DFT results

formula & system & theory & remark & solute-induced increase in specific grain boundary resistance [fΩ m²] & RA product [fΩ m²] & mean probability of electron backscattering at the interface [%] & Landauer G/A [×10¹⁵ S/m²] \\
\hline
C at the Σ = 9 (114)[1-10] symmetric tilt grain boundary in bcc Mo & interstitial, 1.19 solute atoms/nm² & PBEsol + Landauer transport & the same calculation in r2SCAN missed its lab check on pure metals' clean boundaries & -0.013 & 0.828 & 51.3 & 0.6190 \\